First-principles data

r2SCAN+rVV10 run on Si(100)-(2×1), with one H on each dimer atom, reaction Si-H* + Zr(NEtMe)4 → Si-Zr(NEtMe)3* + HNEtMe (ligand exchange on a hydrogen-ended surface), 1.18 nm² cell finished: final-state Zr–Si bond length (new bond) = 2.84 Å